Calculated properties

formula & symmetry & system & functional & remark & formation energy [eV] \\
\hline
triclinic CuI$_{3}$ & #2 & neutral iodine vacancy (VI) (site 3 of 3), 32-atom cell, Cu-rich & MACE-MPA-0 (machine-learned potential) & doubtful: it relaxed to a cell whose proportions differ from the given one's by over 8% & -0.06 \\